Calculated properties

Tm6Ni2Pb [Immm], wavelength: 430, thickness: 10
functional: r2SCAN meta-GGA
smallest principal plasma frequency ħω_p: 1.27 eV
second-highest principal plasma energy divided by the highest: 0.99
optical reflectivity at a wavelength of 430 nm: 49 %
plasmonic figure of merit −ε′/ε″ at 430 nm: 0.06
lightness in CIE L*a*b* colour space: 77
a* value: 1

Ti5Mo3 [C2/m], wavelength: 555, thickness: 200
functional: r2SCAN meta-GGA
smallest principal plasma frequency ħω_p: 2.31 eV
second-highest principal plasma energy divided by the highest: 0.56
optical reflectivity at a wavelength of 555 nm: 56 %
plasmonic figure of merit −ε′/ε″ at 555 nm: 0.00
lightness in CIE L*a*b* colour space: 79.5
a* value: 1

LaSc2S4 [Cmcm]
functional: r2SCAN meta-GGA
smallest principal plasma frequency ħω_p: 1.53 eV
second-highest principal plasma energy divided by the highest: 0.45
solar absorptivity of a planar surface: 73 %
luminous transmittance in daylight (200 nm film): 39 %
plasmonic figure of merit −ε′/ε″ at 555 nm: 0.00
optical reflectivity at a wavelength of 555 nm: 17 %

NaCd2 [P6/mmm], wavelength: 633, thickness: 10
functional: DFT (PBEsol)
smallest principal plasma frequency ħω_p: 6.33 eV
second-highest principal plasma energy divided by the highest: 0.77
optical reflectivity at a wavelength of 633 nm: 81 %
plasmonic figure of merit −ε′/ε″ at 633 nm: 1.27
lightness in CIE L*a*b* colour space: 93
a* value: -1

Y2GeO2 [I4/mmm]
functional: r²SCAN+rVV10
smallest principal plasma frequency ħω_p: 0.85 eV
second-highest principal plasma energy divided by the highest: 1
solar absorptivity of a planar surface: 44 %
luminous transmittance in daylight (10 nm film): 96 %
plasmonic figure of merit −ε′/ε″ at 633 nm: 1.42
optical reflectivity at a wavelength of 633 nm: 66 %

MgPd5Te [P4/mmm], wavelength: 633, thickness: 10
functional: DFT (PBEsol)
smallest principal plasma frequency ħω_p: 2.78 eV
second-highest principal plasma energy divided by the highest: 0.69
optical reflectivity at a wavelength of 633 nm: 66 %
plasmonic figure of merit −ε′/ε″ at 633 nm: 0.48
lightness in CIE L*a*b* colour space: 84
a* value: 0.00

2H-tantalum disulfide [P6_3/mmc], wavelength: 800, thickness: 10
functional: r2SCAN meta-GGA
smallest principal plasma frequency ħω_p: 1.21 eV
second-highest principal plasma energy divided by the highest: 1
photon-energy span of the optically clear window above the lowest-lying plasmon mode: 0.73 eV
optical reflectivity at a wavelength of 800 nm: 17 %
plasmonic figure of merit −ε′/ε″ at 800 nm: 0.00
lightness in CIE L*a*b* colour space: 55

indium monotelluride [Fm-3m]
functional: r²SCAN+rVV10
smallest principal plasma frequency ħω_p: 6.73 eV
second-highest principal plasma energy divided by the highest: 1
solar absorptivity of a planar surface: 38 %
luminous transmittance in daylight (10 nm film): 29 %
plasmonic figure of merit −ε′/ε″ at 633 nm: 0.00
optical reflectivity at a wavelength of 633 nm: 29 %

NiGaSn [F-43m], wavelength: 555, thickness: 200
functional: DFT (PBEsol)
smallest principal plasma frequency ħω_p: 7.20 eV
second-highest principal plasma energy divided by the highest: 1
optical reflectivity at a wavelength of 555 nm: 66 %
plasmonic figure of merit −ε′/ε″ at 555 nm: 0.26
lightness in CIE L*a*b* colour space: 84.5
a* value: -6

Ba6Bi3O2 [I4/mmm]
functional: r²SCAN+rVV10
smallest principal plasma frequency ħω_p: 0.27 eV
second-highest principal plasma energy divided by the highest: 1
solar absorptivity of a planar surface: 74 %
luminous transmittance in daylight (200 nm film): 4 %
plasmonic figure of merit −ε′/ε″ at 555 nm: 0.00
optical reflectivity at a wavelength of 555 nm: 26 %

Ba3Ru2O9 [R-3c]
functional: r2SCAN meta-GGA
smallest principal plasma frequency ħω_p: 0.52 eV
second-highest principal plasma energy divided by the highest: 0.36
solar absorptivity of a planar surface: 77 %
luminous transmittance in daylight (10 nm film): 68 %
plasmonic figure of merit −ε′/ε″ at 633 nm: 0.00
optical reflectivity at a wavelength of 633 nm: 22 %

LiSn4Se5 [I4/m]
functional: r²SCAN+rVV10
smallest principal plasma frequency ħω_p: 2.94 eV
second-highest principal plasma energy divided by the highest: 0.71
solar absorptivity of a planar surface: 51 %
luminous transmittance in daylight (10 nm film): 15 %
plasmonic figure of merit −ε′/ε″ at 633 nm: 0.00
optical reflectivity at a wavelength of 633 nm: 53 %